Computed values

formula	symmetry	theory	remark	result
Bi2CaS4	R-3m, No. 166	rev-vdW-DF2	-	formation energy -0.99 eV atom⁻¹
Ge4PbSn	P3m1, No. 156	DFT-HSE06	doubtful: it includes the strain energy of another functional's geometry	formation energy 0.15 eV atom⁻¹
Sr2CdTeO6	Fm-3m	mBEEF	-	formation energy -2.16 eV atom⁻¹
AgAl2AsSe2	I-4m2, No. 119	MS0	-	conduction-band effective mass 0.19 m₀